First-principles data

| Compound | Space group | Functional | Volume [Å^3/atom] |
|---|---|---|---|
| orthorhombic IrSbSe | Pmn2_1 | DFT-r2SCAN | 20.9 |